Simulation summary

According to DD-PBE0 on HSE06 geometries, Ca replacing Al paired with Ga replacing Al (Ca_Al–Ga_Al) in wurtzite AlN (charge 0, spin 1/2, about C1 symmetry, nucleus: Al with 4 N at 1.86 to 1.90 Å, 1.9 Å from the atom with the most spin) (remark: the isotropic part lacks core polarization) has a ²⁷Al isotropic hyperfine coupling constant of -27.3 MHz and a b(²⁷Al) = (A∥ − A_iso)/2 of 0.84 MHz.